Computed values

Formula; Symmetry; System; Theory; Remark; Result
MnCr2SnO6; R3; -; BEEF-vdW; doubtful; hole eff. mass (directional harmonic avg.) 3.345 m_e
PdTe2Br6; P-1; P = 2 GPa; rVV10; -; hole eff. mass (directional harmonic avg.) 0.887 m_e
LaOBr (lanthanum oxide bromide); P4/nmm; with the lattice vectors of YOBr; rev-vdW-DF2; -; hole eff. mass (directional harmonic avg.) 0.749 m_e
HfZr2Se6; P-31c; (0001)-plane biaxial strain: +2%, cell clamped out of plane; r²SCAN+D3(BJ); -; "hole eff. mass (directional harmonic avg.) 0.587 m_e; ΔE vs. the undeformed cell 8.630 meV/atom; average of the two in-plane principal stresses (tension taken as positive) 2.685 GPa"
GeCl4 (tetrachlorogermane); I-42m; P = 6 GPa; r²SCAN+D3(BJ); doubtful; hole eff. mass (directional harmonic avg.) 1.485 m_e
GeNH6F; R3m; -; PBEsol+D3; doubtful; hole eff. mass (directional harmonic avg.) 6.125 m_e
In2ScB2N5; Cm; with the lattice vectors of In2AlB2N5; r2SCAN; doubtful; hole eff. mass (directional harmonic avg.) 1.265 m_e
Cs4Ca2Cl4IBr3; Amm2; -; PBEsol; doubtful; hole eff. mass (directional harmonic avg.) 1.586 m_e
Na4BaAs2; R-3m; ε_biax = +2% in the (10-10) plane; PBEsol; -; "hole eff. mass (directional harmonic avg.) 0.205 m_e; ΔE vs. the undeformed cell 3.442 meV/atom; average of the two in-plane principal stresses (tension taken as positive) 1.026 GPa"
Lu2Ge2O5; P-3m1; -; rev-vdW-DF2; -; "hole eff. mass (directional harmonic avg.) 1.815 m_e; median energy of optical transitions 4.921 eV"
CTe2 (carbon ditelluride); Pbcn; ε_biax = +2.4% in the (001) plane; r²SCAN+D3(BJ); -; "hole eff. mass (directional harmonic avg.) 0.625 m_e; ΔE vs. the undeformed cell 1.586 meV/atom; average of the two in-plane principal stresses (tension taken as positive) 0.289 GPa"
CaAsO3; R-3; -; PBEsol; doubtful; hole eff. mass (directional harmonic avg.) 1.118 m_e
Ag3AuHg2O8; P-1; +1% uniaxial strain along [100]; PBEsol; -; "hole eff. mass (directional harmonic avg.) 2.846 m_e; ΔE vs. the undeformed cell 0.306 meV/atom; tension-positive uniaxial stress 0.900 GPa"
C2H6Hg; P21/c; -; r²SCAN+D3(BJ)-ATM+SOC; doubtful; hole eff. mass (directional harmonic avg.) 2.311 m_e
Ge2H4O2SSe; Pc; at 3 GPa; optB88-vdW; -; hole eff. mass (directional harmonic avg.) 1.067 m_e
ZrTeS4; P2/m; -; r²SCAN+D3(BJ); -; "hole eff. mass (directional harmonic avg.) 0.215 m_e; VRH shear modulus G 23.48 GPa; E_Hill 57.66 GPa; Poisson's ratio (Voigt–Reuss–Hill average) 0.228"
GaBN2; P-6m2; -; r²SCAN+rVV10; doubtful; hole eff. mass (directional harmonic avg.) 0.506 m_e
Cs2BaClI3; Immm; -; r2SCAN; doubtful; hole eff. mass (directional harmonic avg.) 2.353 m_e
B6NP5; Pmm2; ε_biax = +3% in the (001) plane; GFN1-xTB (tight binding); -; "hole eff. mass (directional harmonic avg.) 0.308 m_e; ΔE vs. the undeformed cell 21.69 meV/atom; average of the two in-plane principal stresses (tension taken as positive) 10.20 GPa"
Cd2TaN3; C2/m; -; r2SCAN; doubtful; hole eff. mass (directional harmonic avg.) 0.594 m_e
C3H5N9; P-1; -; GAM; -; hole eff. mass (directional harmonic avg.) 5.698 m_e
Ba4Sn2SO7; C2/m; -; r²SCAN+rVV10; doubtful; hole eff. mass (directional harmonic avg.) 1.000 m_e
MgLa2SiS6; R-3; -; PBEsol+D3; -; hole eff. mass (directional harmonic avg.) 0.533 m_e
RbAlP; C2/m; -; LDA; -; hole eff. mass (directional harmonic avg.) 0.440 m_e